Simulation summary

Formula  Symmetry  expt.  Theory  Formation energy [eV per atom]
IrPdPt  #129  -  r²SCAN+rVV10  -0.01
Pb2Cu2Sn2Se3S2  C2/m  -  r²SCAN  -0.41
MoSiN₄  #187  -  r²SCAN  -0.19
Pb₇Mn₂Si₆O₂₁  #2  -  r²SCAN  -2.26
Cs6TlMnO6  P21/m  -  r²SCAN  -1.54
Ti₂Fe₂Ir₂ZnSi  #166  -  r²SCAN  -0.61
Mg₂MnF₆  #162  -  r²SCAN+U  -3.53
CoAlO₃  #161  -  r²SCAN+U  -2.29
Hg₂TeF₅  #8  -  r²SCAN+rVV10  -1.77
SnBi₆Sb₂Se  #5  -  r²SCAN+rVV10  -0.05
PbBiMnO₄  #55  -  r²SCAN  -1.54
LaAuGe  #186  -  r²SCAN  -0.98
c-zirconium(IV) nitride  -  -  r²SCAN  -1.75
PdAu₃H  #166  -  r²SCAN  -0.04
Ag3PS4  Pmn21  -  r²SCAN+rVV10  -0.25
SnSe  R-3m  SnSe (Pnma): formation enthalpy -86.4 kJ/mol  HSE06+D3  -0.42
molybdenum (Mo)  -  -  r²SCAN  0.00
ZrSnO₄  #13  -  HSE06  -2.60
BaSrSbI  R3m  -  r²SCAN  -1.63
La3Ac4Te8  I4/mmm  -  r²SCAN+rVV10  -1.81
Mg2SeS  Pna21  -  r²SCAN  -1.56
ZnAl₂SiN₄  #4  -  r²SCAN  -1.29
HfTi₂TaN₄  #63  -  r²SCAN  -1.70
arsenic trisulfide (As₂S₃)  #62  As2S3 (amorphous): formation enthalpy -66.9 kJ/mol (298.15 K)  r²SCAN+rVV10  -0.13